Calculated properties

| Crystal | Symmetry | System | Functional | Result |
|---|---|---|---|---|
| intermetallic TaWNi12Ga2 | I4/mmm, No. 139 | - | DFT (r2SCAN) | electronic density of states near the Fermi level (within about 0.4 eV) 0.533 states/eV per atom |
| LaY5As6 (lanthanum yttrium arsenide) | C2/m, No. 12 | (010) biaxial strain, ε = -2% | DFT (r2SCAN) | electronic density of states near the Fermi level (within about 0.4 eV) 0.092 states/eV per atom; E_strained − E_unstrained 11.26 meV atom⁻¹; mean in-plane stress σ_∥ (positive = tensile) -3.566 GPa |